With r2SCAN, we obtain for Cu2SiS3 [Imm2] a density of 3.994 g/cm³ and a mean distance to the nearest neighbour of 2.180 Å. Experiment gives Cu2SiS3 (wurtzite, P63mc) a density of 3.81 g/cm³ (300 K, high-temperature allotrope).
Calculations on VTa4C4 [I4/m] with r2SCAN yield a density of 12.88 g/cm³, a mean distance to the nearest neighbour of 2.101 Å, a lattice constant a of 6.897 Å, a lattice constant c of 4.459 Å and a mean distance from the V site to its 4 nearest neighbours of 2.130 Å.
Calculations on CdCa2O3 [P-3m1] with PBEsol yield a density of 4.981 g/cm³, a mean distance to the nearest neighbour of 2.363 Å, a lattice constant a of 3.380 Å, a lattice constant c of 8.104 Å and a mean distance from the Cd site to its 6 nearest neighbours of 2.377 Å.
Calculations on ScSF [Pmmn] with HSE06+D3 yield a density of 2.821 g/cm³, a mean distance to the nearest neighbour of 2.216 Å, a lattice constant a of 3.462 Å, a lattice constant b of 5.068 Å, a lattice constant c of 6.442 Å and a mean distance from the S site to its 4 nearest neighbours of 2.569 Å.